Computed values

* MgTiCdGa (Pmmm): HSE12s computed band gap 0.00 eV
* PtSn (Pm-3m): LDA (VWN) computed band gap 0.00 eV; vs expt.: PtSn (B8_1, P63/mmc): band gap 0 eV (a metal, no gap)